According to GGA-PBEsol, the (10-11) surface of FePt4 (R-3m) (7.1 Å film) has an average DOS within approximately ±0.2 eV of the Fermi level of 1.371 states/eV per atom, a spin polarization near the Fermi level of -0.37 % and a largest atomic spin magnetic moment of 3.034 μB. According to r2SCAN+rVV10, PtTeS4 (P-1, triclinic) has a lattice constant a of 3.647 Å, a unit cell dimension b of 6.061 Å, a cell parameter along the c axis of 6.327 Å, a crystal density of 5.723 g/cm^3, a mean nearest-neighbour (NN) spacing of 2.452 Å and an average distance between S and its 3 nearest neighbours of 2.539 Å.